First-principles data

1. wurtzite Al0.67Sc0.33N with In on 4.17% of the cation sites, stress-free, one quasi-random Al30Sc16In2N48 cell, single domain: r2SCAN+rVV10 (remark: not checked against measurements) piezoelectric coefficient e33 2.48 C/m2, piezoelectric coefficient e31 -0.74 C/m2, piezoelectric coefficient e15 -0.25 C/m2, substrate-clamped piezoelectric coefficient (e31,f) -2.34 C/m2
2. Y-doped wurtzite Zn₀.₆₇Mg₀.₃₃O with Y on 12.5% of cation sites and charge-compensating vacancies on 6.25% of cation sites, σ = 0, monodomain, single SQS configuration, Zn₂₃Mg₁₆Y₆O₄₈: HSE06 hybrid DFT (remark: not checked against measurements) piezoelectric coefficient e33 1.66 C/m2, piezoelectric coefficient e31 -0.51 C/m2, piezoelectric coefficient e15 -0.43 C/m2, substrate-clamped piezoelectric coefficient (e31,f) -1.47 C/m2
3. GaN (wurtzite), Lu content 16.7% of cation sites, (0001) film, biaxial strain ε = -1%, one Ga₄₀Lu₈N₄₈ quasirandom cell, no domain walls: r2SCAN meta-GGA (remark: not checked against measurements) piezoelectric coefficient e33 0.96 C/m2, piezoelectric coefficient e31 -0.54 C/m2, piezoelectric coefficient e15 -0.34 C/m2, substrate-clamped piezoelectric coefficient (e31,f) -0.89 C/m2
4. wurtzite GaN alloyed with Ca and Si at 25% and 25% of the cation sites, respectively, σ = 0, monodomain, single SQS configuration, Ga₂₄Ca₁₂Si₁₂N₄₈: HSE06 hybrid DFT (remark: not checked against measurements) piezoelectric coefficient e33 1.22 C/m2, piezoelectric coefficient e31 -0.33 C/m2, piezoelectric coefficient e15 -0.21 C/m2, substrate-clamped piezoelectric coefficient (e31,f) -0.81 C/m2
5. Nb- and N-doped o-HfO₂ (Pca2₁), Nb on 3.12% of cation sites and N on 1.56% of anion sites, cell and ions relaxed to zero stress, single Hf₃₁NbO₆₃N SQS cell, single-domain state, 1 along the long axis, 3 along P measured from the fluorite phase: r2SCAN+rVV10 (remark: not checked against measurements) piezoelectric coefficient e33 -1.38 C/m2, piezoelectric coefficient e31 -1.74 C/m2, piezoelectric coefficient e32 -1.54 C/m2, piezoelectric coefficient e15 -0.27 C/m2, piezoelectric coefficient e24 0.68 C/m2
6. wurtzite-structure AlN alloyed with In at 16.7% cation-site occupancy, In atoms filling entire columns along c, σ = 0, Al₄₀In₈N₄₈ supercell, monodomain: DFT-LDA (remark: not checked against measurements) piezoelectric coefficient e33 1.51 C/m2, piezoelectric coefficient e31 -0.65 C/m2, piezoelectric coefficient e15 -0.39 C/m2, substrate-clamped piezoelectric coefficient (e31,f) -1.12 C/m2
7. Yb-doped polar orthorhombic Hf₀.₅Zr₀.₅O₂ (Pca2₁) with Yb on 6.25% of cation sites and charge-compensating vacancies on 1.56% of O sites, cell and ions relaxed to zero stress, single Hf₁₅Zr₁₅Yb₂O₆₃ SQS cell, single-domain state, 1 along the long axis, 3 along P measured from the fluorite phase: DFT (PBEsol) (remark: not checked against measurements) piezoelectric coefficient e33 -1.28 C/m2, piezoelectric coefficient e31 -1.21 C/m2, piezoelectric coefficient e32 -1.45 C/m2, piezoelectric coefficient e15 -0.18 C/m2, piezoelectric coefficient e24 0.70 C/m2
8. Ba-doped polar orthorhombic Hf₀.₅Zr₀.₅O₂ (Pca2₁) with Ba on 6.25% of cation sites and charge-compensating vacancies on 3.12% of O sites, (111) film, -2% biaxial strain, Hf₁₅Zr₁₅Ba₂O₆₂ SQS cell, single domain, axis 1 = long axis, axis 3 ∥ P (fluorite reference): r2SCAN+rVV10 (remark: not checked against measurements) piezoelectric coefficient e33 -2.48 C/m2, piezoelectric coefficient e31 -1.49 C/m2, piezoelectric coefficient e32 -2.54 C/m2, piezoelectric coefficient e15 -0.33 C/m2, piezoelectric coefficient e24 0.52 C/m2